Crystal & System & Functional & Remark & O 1s binding energy shift in the initial-state approximation, relative to the O mean in the pristine film [eV] & Initial-state chemical shift of the O 1s XPS binding energy from the same atom's defect-free value [eV] \\
\hline
InGaZnO4 (amorphous) & O atom (bonded to 1 In, 1 Ga and 1 Zn; 2.73 Å from the defect) at interstitial H (charge -1; as a hydroxyl; nearest metals Zn at 2.3 Å, Ga at 2.3 Å, Ga at 2.5 Å, Ga at 2.6 Å and Zn at 2.9 Å) & r²SCAN & not checked against measurements; a learned potential made the glass; it may ionize in a larger cell; metals trap two of the electrons, and in HSE06 such forms are almost never as stable as charge +1; without the cell's charged background, about 0.2 eV higher per unit of positive charge; with the core hole its sign may differ & 0.07 & 0.01 \\